Calculated properties

Calculations on HfOSe in P2<sub>1</sub>3, no. 198 with r²SCAN+rVV10 yield a formation energy of -2.66 eV per atom.

With r²SCAN+rVV10, we obtain for AlInSi<sub>2</sub>Se<sub>6</sub> in P1, no. 1 a net magnetization of 0.00 μB/atom.

With DFT-HSE06, we obtain for PbCs<sub>2</sub>O<sub>3</sub> in Cmcm, no. 63 a theoretical band-gap energy of 2.96 eV.

With DFT-r2SCAN, we obtain for GdMgSn in I4/mmm a formation energy of -0.65 eV per atom.